Compound & Space group & System & Theory & Remark & Result \\
\hline
bare W(110) & - & surface W atom (bonded to 10 W, and to C and Al of the adsorbate; 0.1 Å above the adsorbate-free surface's top heavy atom) beside the adsorbed product of the step AlMe* → Al* + Me* (earlier: AlMe3 monomer dissociates at its bond to Me, then the fragment gives Me to the face), coverage 0.88 per nm² & PBEsol ΔSCF on r2SCAN+rVV10 geometries & its lab check passed, but had no case like this; the product may have lower forms & W 4f7/2 core-level binding energy relative to E$_F$ (calibrated against one experimental peak) 31.37 eV; ΔBE(W 4f7/2) vs. the substrate peak -0.02 eV \\
indium gallium zinc oxide & R3m & iridium incorporated on the zinc sublattice, ordered model, charge +3, no free-carrier scattering, averaged over directions & HSE06 (partly with r2SCAN force constants) + T-matrix and Boltzmann transport & the same calculation in r2SCAN missed its lab check on dopants that give free carriers; the defect's scattering is probably a little low; the real, disordered material conducts heat much less well & defect density required to reduce the lattice thermal conductivity by 10% at 300 K 1.5e+19 cm⁻³; defect density required to reduce the lattice thermal conductivity by 50% at 300 K 3.1e+20 cm⁻³ \\
Zn-doped monoclinic Hf$_{0.5}$Zr$_{0.5}$O$_2$ (P21/c) with Zn on 3.12% of cation sites and charge-compensating vacancies on 1.56% of O sites & - & clamped to the polar phase's (111) plane at 0% biaxial strain, in its own lowest orientation, one quasi-random Zr16Hf15ZnO63 cell & HSE06 on r2SCAN+rVV10 geometries & not checked against measurements; the monoclinic phase is strongly distorted & ΔE$_{HOMO}$ relative to the polar Pca2_1 film, aligned at the anions -0.13 eV; conduction-band-minimum shift from the polar Pca21 film's value, anion-aligned 0.15 eV \\
gaseous RhCl(PF3)4 & - & - & ωB97X-D3(BJ) & - & magnitude of the dipole moment 3.34 D \\
transition state of the gas-phase ligand exchange Ir(Me-amd)(CO)2 + SiH3N(CH3)2 → Ir(N(CH3)2)(CO)2 + SiH3N(C(CH3)(NCH3))(CH3) & - & singlet path, step 2 of 2; Me-amd: N,N'-dimethylacetamidinate & ωB97X-D3(BJ) & - & r_Si–N (bond formed during the reaction) 1.82 Å; Si–N Mayer BO (bond made in the reaction) 0.94 \\
Rh(111) clean surface & - & reaction TaCl5 → TaCl4* + Cl* (dissociative adsorption), 0.99 nm² cell & r2SCAN+rVV10 & r2SCAN+rVV10's magnetism here may be an artefact & d(Ta–Cl) at the TS (bond cleaved) 3.00 Å; lower bound on the magnitude of the imaginary frequency at the transition state 81 cm^-1 \\
clean Ru(0001) surface & - & C atom (bonded to 3 H and C; one of 12 alike) of intact adsorbed Hf(OtBu)4, coverage 0.63 per nm² & RPBE ΔSCF on r2SCAN+rVV10 geometries & not checked against measurements & core-level C 1s binding-energy shift (relative to C bonded to 3 H and C in gaseous Hf(OtBu)4, after adding the adsorbate-free surface's work function) -0.72 eV \\
bare Cu(111) & - & Cl atom (bonded to W, and to Cu of the surface; one of 2 alike) of intact adsorbed WCl5, coverage 1.14 per nm² & r2SCAN+rVV10 & may be in another magnetic state & bond length d(Cl-W) 2.40 Å; interatomic distance of the Cl-Cu bond (adsorbate to substrate) 2.35 Å; height h above the top non-H atom of the adsorbate-free slab 2.4 Å \\
hydroxylated (101) face of α-cristobalite SiO$_2$ with 4.9 OH nm⁻² present as single silanols & - & band of the O-H stretch of weakly hydrogen-bonded OH bonded to Si (the lower in wavenumber of 2 such; 2 modes per cell) at the reacting site before the step O-H* + SiMe3Cl → O-SiMe2Cl* + CH4, 1.6 nm² cell & PBEsol & - & d$_{avg}$ of the bonds involved in the stretching mode 0.985 Å \\
intermediate in the aqueous cleavage of the Ge-Ge bond of GeH2(GeH3)-GeH3 (a cluster model of germanium) by water & - & 6 further explicit waters, in pure water, direct path with no adduct; at this point: with the bond broken and a new group on the center & B3LYP-D4/C-PCM & - & Ge–Ge distance to the leaving group 4.516 Å; d(Ge–O) of the new bond 1.899 Å; angle of the new bond relative to the bond to the leaving group 35 degrees \\
Al(C$_2$H$_5$)$_2$F on Al-terminated D0₂₃-ZrAl$_3$(110) & - & - & RPBE//rev-vdW-DF2 & the same calculation in rev-vdW-DF2 missed its lab check on binding energies; some starts fell apart, so it may be short-lived & harmonic Gibbs free energy of adsorption at 10 Pa and 200 °C 0.71 eV; harmonic Gibbs free energy of adsorption at 10 Pa and 300 °C 1.00 eV; harmonic Gibbs free energy of adsorption at 10 Pa and 400 °C 1.29 eV \\
Ge vacancy defect near the (001) Ge/GeO$_2$ interface & - & 7.9 Å into the Ge from interface 1, at a site bonded to 4 Ge, Fermi level at the VBM of Ge, against Ge & HSE06 & one site in one model; not checked against measurements & E$_f$ (q = 0) 3.09 eV \\
gaseous Ti(CH2tBu)Cl3 & - & name: trichloro(neopentyl)titanium & B2GP-PLYP-D3(BJ)//ωB97X-D3(BJ) & not checked against measurements & vertical ionization potential 9.70 eV; EA_v 1.59 eV; EA (adiabatic) 2.11 eV; vertical detachment energy of the anion 2.49 eV \\
clean GaN(000-1) with a 2×2 Ga-adatom reconstruction & - & reaction SiH2Cl2(g) → SiH2Cl* + Cl* (dissociative adsorption; SiH2Cl goes to the N rest atom and Cl to the Ga adatom) at an adatom and the nearest rest atom (bare Ga and bare N), 1.05 nm² cell & HSE06-D3(BJ)//r2SCAN+rVV10 & not checked against measurements & pre-reaction adsorption energy, negative when bound -1.06 eV; reaction energy from separated reactants to product -3.99 eV \\
non-crystalline In–Ga–Zn oxide with [In]:[Ga]:[Zn] = 5:1:6 & - & Zn atom (bonded to 4 O; 3.24 Å from the defect) at an O vacancy (charge 0; the missing O was bonded to 1 In and 2 Zn; nearest metals In at 1.3 Å, Zn at 1.7 Å, Zn at 2.7 Å, Zn at 2.8 Å and Zn at 3.2 Å) & HSE06 on r2SCAN geometries & such values missed their lab check; a learned potential made the glass; includes a lasting rearrangement of the glass; the sign means little, as η is near 1 & ⁶⁷Zn NQCC (C_Q) 38.1 MHz \\
N_O with added H near the a-HfO$_2$/a-InGaZn$_4$O$_7$ interface & - & 2.7 Å into the amorphous InGaZn4O7 from interface 1 & TASK & one site in one model; shallow levels aren't counted; the passivant doesn't stay bonded at the defect; includes a wider rearrangement of the stack; its depth differs with its charge & preferred charge state for a Fermi level at the valence band top of amorphous InGaZn$_4$O$_7$ 5 e \\
substrate-free Hf$_{0.5}$Zr$_{0.5}$O$_2$ film 6 cation layers thick, cut parallel to the (101) plane of the tetragonal P42/nmc crystal & - & indexed on a 3.6 × 3.6 × 5.2 Å cell, Hf and Zr in alternate planes, bare, doped with 1 Y for Hf and 1 interstitial H per 45 Å² cell, dopants in the second cation layer & r2SCAN+rVV10 & not checked against measurements; the doped film is only metastable; the k-mesh can miss a band edge & E$_{vac}$ − E$_{VBM}$ at the surface closest to the dopants 7.15 eV; ionisation potential of the surface furthest from the dopants 7.15 eV; depth of the conduction band minimum below the vacuum level of the face near the dopants 2.77 eV; EA (far face) 2.77 eV; theoretical VBM–CBM gap (counting any surface states) 4.38 eV \\
initially clean InP(110) after adsorption of 4.1 I atoms per nm² & - & 1.47 nm² cell & r2SCAN+rVV10 & a rebuilt layer, which a real surface needn't reach; this method missed its lab check on level shifts & ΔV$_{vac}$ relative to the unmodified surface, referenced to the bulk-like potential in the slab interior 0.87 eV \\
o-hafnium oxide & Pca2$_1$ & titanium incorporated on the hafnium sublattice complexed with carbon incorporated on the oxygen sublattice, charge +1, spin 1/2, on the O site with 3 Hf at a mean 2.10 Å, about C1 symmetry, nucleus: O with 2 Hf at 2.03 to 2.08 Å and 1 Ti at 2.17 Å, 2.78 Å from the atom with the most spin & r2SCAN on HSE06 geometries & this charge is never the stable one; the electron may be partly the host's own & nuclear quadrupole coupling constant of ¹⁷O -1.79 MHz; integrated spin magnetization in the atom's Voronoi volume 0.023 electrons \\
an O vacancy in amorphous In-Ga-Zn oxide (In:Ga:Zn = 1:1:2) & - & 162-atom sample no. 8, Fermi level at the conduction band minimum, against ½O2 & DD-PBE0 & a learned potential made the glass; not checked against measurements; corrected for the glass's own relaxation & defect formation energy at the lowest-energy site, q = +2 3.14 eV \\
a bilayer of SnSSe (S-Sn-Se from the bottom) on ZrS2 in AbC AcB stacking & - & sites lettered from the bottom, anions in capitals, strained to a common lattice & rev-vdW-DF2 & not checked against measurements; sensitive to the choice of valence shells & perpendicular distance between facing atomic planes of neighbouring layers 2.928 Å \\
a single Bi adatom on Pd(100) & - & - & r2SCAN+rVV10 & this method missed its lab check on metal adatoms; the slab's magnetism may be an artefact & ΔE$_{ads}$ from the free atom (negative = exothermic) -4.820 eV \\
O at the Σ5 [001] symmetric tilt grain boundary with (310) boundary plane in fcc Ir & - & 1.07 solute atoms per nm² & RPBE & the same calculation in r2SCAN missed its lab check & E$_{seg}$ at the most stable site (reference: most stable site in bulk Ir, negative = bound) -1.41 eV \\
amorphous LaAlO3 & - & reaction Al-O + H2O → Al-OH + H-O of one molecule with one Al-O bond, at one 1.76 Å bond picked for a low transition state and for a low product, with the attacked Al bonded to 4 O, and the leaving O to 2 Al and 1 La at angles of 95° and 121° to the bond & r2SCAN on r2SCAN+rVV10 geometries & barely checked against measurements; a learned potential made the glass; other bonds change too; probably about 0.2 eV too low, to judge by coupled cluster on molecules; the search is unsure in glasses with a metal; includes the molecule's move from another atom, where it may react more easily; next to no barrier is left with zero-point energy; the attacked bond doesn't fully break & E$_{act}$ with respect to the molecule's most favorable state next to the bond 0.05 eV \\